First-principles data

| formula | space group | system | method | remark | result | experiment |
|---|---|---|---|---|---|---|
| monoclinic Ga₂S₃ | - | Bi(S) center (site 2 of 3), 1 in 18 | TM | doubtful | calculated largest energy gap near the Fermi level 0.513 eV | undoped Ga2S3 (Cc): band gap 3.2 eV |
| MgZrN2 | I41/amd | (101) surface, 8.0 Å film | DFT (r2SCAN) | - | electron affinity χ 2.44 eV | - |
| barium aluminum niobium oxide Ba₂AlNbO₆ | P4/mmm, #123 | Alᵢ[0] center, 30-atom cell | hybrid DFT (HSE06) | doubtful: the moment doesn't fit the electron count, so bands are partly filled on this k-mesh | calculated largest energy gap near the Fermi level 2.080 eV; calculated occupied-unoccupied gap 0.000 eV; net magnetic moment of the simulation cell (spin only) 2.5 μ_B; max. atomic spin moment m_s 0.496 μ_B | - |
| intermetallic Ba₃Pt₄Sn₄ | I4̄3m, #217 | Sb(Sn) center, 12.5% Sb | DFT (LDA) | - | density of states within about 0.4 eV of the Fermi energy 0.575 states/eV per atom | - |
| Ca5Bi3O12 | P-62m | neutral O vacancy (3-fold site), 40-atom cell | WC | - | density of states within about 0.4 eV of the Fermi energy 0.116 states/eV per atom | - |
| TaW3Mo8 | Immm | - | WC | doubtful: it includes the strain energy of another functional's geometry | E_f -0.05 eV per atom | - |
| HfTi₃CN₃ | Amm2, #38 | - | DFT (PBEsol) | - | K_0 280 GPa | - |
| intermetallic Ti₃Ni₄Bi₄ | I4̄2m, #121 | - | SevenNet-0+D3(BJ) (machine-learned potential) | - | E_f -0.29 eV per atom | - |
| Mn₂GeI₆ | - | nanosheet | r2SCAN+rVV10 | - | IP 6.13 eV | - |
| AlGa₆N₃P₄ | R3m, #160 | N(P)[0] center (site 2 of 4), 56-atom cell, from the pure elements | DFT (LDA) | doubtful: it includes the strain energy of another functional's geometry | formation enthalpy -0.25 eV | - |
| InHBr | C2/m, #12 | (001)-oriented surface, 13.4 Å film | optB88-vdW | - | IP 5.37 eV | - |
| BaVAs2O8 | C2/m | - | DFT (PBEsol) | - | polycrystalline longitudinal elastic wave velocity v_l 4.943 km s⁻¹; polycrystalline shear wave velocity 2.946 km s⁻¹; Debye temperature from elastic wave velocities 400.4 K | - |
| titanium tantalum aluminum carbide Ti₃TaAl₂C₂ | P3m1, #156 | - | optB88-vdW | - | density of states within about 0.2 eV of the Fermi energy 0.364 states/eV per atom | - |
| intermetallic V₂MnRu₃ | P4/mmm, #123 | (101)-oriented surface, 11.3 Å film | DFT (PBEsol) | not the ground state | density of states within about 0.2 eV of the Fermi energy 0.892 states/eV per atom; spin polarization near E_F 3.56 %; max. atomic spin moment m_s 3.633 μ_B | - |
| In3PAs2 | Imm2 | - | LAK | - | directionally averaged hole effective mass (harmonic mean) 0.152 m0 | - |
| titanium selenide Ti₅Se₄ | I4/m, #87 | Cd(Ti) center (7-fold site), 1 in 15 | hybrid DFT (HSE06) | - | density of states within about 0.4 eV of the Fermi energy 0.513 states/eV per atom | - |
| intermetallic FeIr₃Ga₂ | P4/mmm, #123 | - | DFT (PBEsol) | - | net magnetization 0.66 μB per atom | - |
| intermetallic CoNi₃Cu₄ | Cmm2, #35 | Ni(Cu)[0] center (site 3 of 3), 32-atom cell, from the pure elements | MACE-MPA-0 (machine-learned potential) | - | formation enthalpy -0.10 eV | - |
| KNOF₂ | Pnma, #62 | (100)-oriented surface, 13.8 Å film | DFT (r2SCAN) | - | calculated energy band gap 3.47 eV | - |
| zirconium titanium molybdenum silicide ZrTiMo₂Si₄ | Pmm2, #25 | Ta(Zr) center, 1 in 4 | hybrid DFT (HSE06) | - | density of states within about 0.4 eV of the Fermi energy 0.394 states/eV per atom | - |
| Pt3Ni2Au | P4/mmm | (110) surface, 7.7 Å film | v2-sregTM | - | calculated energy band gap 0.00 eV | - |
| B-type Sc₂O₃ | C2/m, #12 | P(O) center (site 3 of 5), 1 in 27 | hybrid DFT (HSE06) | doubtful: the result may have an error that comes from the set-up or the analysis | mean dopant-site bond length (CN = 4) 2.462 Å | - |
| TaMnNi6 | P4/mmm | - | PBEsol+DMFT | - | maximum long-time d-shell magnetic moment in the paramagnetic phase 3.685 μ_B; max. d-shell μ_inst 3.813 μ_B | - |
| ordered IrIn₀.₂Ga₀.₈ | P4/mmm, #123 | (110)-oriented surface, 8.5 Å film | hybrid DFT (HSE06) | - | work function Φ 5.01 eV | - |